Simulation summary

* ZrSi₃O₈ (Cmmm), neutral vacancy on the Si sublattice (site 2 of 2), periodic cell with 24 atoms: AM05 calculated widest band gap in the vicinity of the Fermi level 3.872 eV, calculated HOMO-LUMO energy gap ΔEHL 0.000 eV
* RbK4CuO2Se (P4/mmm), Cs substituting for Rb, 1 in 4: HSE06 hybrid DFT calculated HOMO-LUMO energy gap ΔEHL 2.602 eV
* Al₄CuIr₅ (P4/mmm), (1 1 0)-oriented surface, 8.4 Å thick film: GGA-PBEsol vacuum work function 5.14 eV
* Ge5Si3C2 (Imm2), (100) surface, 7.2 Å film: mBEEF (remark: doubtful: it includes the strain energy of another functional's geometry) surface energy 1.16 J m-2